RPA@r²SCAN gives the lithium barium strontium antimonide Li2BaSrSb2 (P-3m1, no. 164) a formation enthalpy of -1.12 eV/atom.

PET-MAD-S 1.6 (machine-learned potential) gives Be2Zn3Se4Te (R3m, no. 160) a bulk modulus B of 61 GPa.

PET-OMat-S (machine-learned potential) gives LaCo2SiAs (I4mm, no. 107) a second-order elastic constant C44 of 83.66 GPa, a polycrystalline Poisson's ratio ν (Hill average) of 0.255, a speed of sound (longitudinal, polycrystalline) of 5.205 km s⁻¹, a transverse elastic wave velocity in the polycrystal of 2.986 km s⁻¹ and a Debye characteristic temperature from elastic data of 386.6 K.

r2SCAN predicts that the potassium silver fluoride KAgF6 (R-3m, no. 166) (at 3 GPa) has a lowest zone-center optical phonon frequency (negative if imaginary) of -71.26 cm^-1, a one-third of the trace of the high-frequency dielectric tensor of 3.080 and a zero-frequency electronic refractive index (directional average) of 1.755.

r2SCAN gives CdSnTe2 (R-3m) a volume per atom of 30.1 Å³/atom.

PBEsol gives the titanium tin telluride TiSnTe4 (P2221, no. 17) a volume per atom of 29.6 Å³/atom.

PBEsol gives V2CSn MAX phase a second-order elastic constant C33 of 272.1 GPa, a second-order elastic constant C44 of 98.66 GPa, a polycrystalline Poisson's ratio ν (Hill average) of 0.265, a speed of sound (longitudinal, polycrystalline) of 5.922 km s⁻¹, a transverse elastic wave velocity in the polycrystal of 3.350 km s⁻¹ and a Debye characteristic temperature from elastic data of 469.9 K.

PBEsol predicts that NiAu (P4/nmm) (at 6 GPa) has a magnetization M of 0.22 Bohr magnetons per atom.

PET-OMAD-S (machine-learned potential) predicts that the Zr-Ag-In-Sn compound ZrAgInSn (Pmmm, no. 47) has a shear modulus (VRH average) of 38.64 GPa, a polycrystalline Young's modulus (Hill) of 101.6 GPa, a polycrystalline Poisson's ratio ν (Hill average) of 0.314, a speed of sound (longitudinal, polycrystalline) of 4.018 km s⁻¹, a transverse elastic wave velocity in the polycrystal of 2.091 km s⁻¹ and a Debye characteristic temperature from elastic data of 255.3 K.

r2SCAN gives SrTaNO2 (I4cm, no. 108) a calculated band gap of 1.89 eV. Experimentally, SrTaNO2 (I4/mcm) has an optical gap of 2.1 eV (powder, diffuse reflectance onset).

HSEsol predicts that the Ru-Cu-Al compound RuCu2Al (F-43m, no. 216) has a lowest zone-center optical phonon frequency (negative if imaginary) of 181.0 cm^-1.

PBEsol predicts that Rb2AuCuSe2 (C2/m) (-1% uniaxial strain along [001]) has an E(ε) − E(0) of 0.455 meV/atom and a tension-positive uniaxial stress of -0.443 GPa.